At the r2SCAN+D3(BJ)-ATM level, InSr2NaI4Br2 (space group P1, no. 1) shows a formation energy of -1.86 eV/atom.

At the LDA level, In2BNP2 (space group Cm) shows a formation energy of -0.23 eV/atom.

At the PBEsol level, CuAgTi (space group I4mm, no. 107) shows a formation energy of -0.02 eV/atom.

At the MACE-MPA-0 (machine-learned potential) level, TiNb5Sb2 (space group P-4m2) shows a formation energy of -0.33 eV/atom.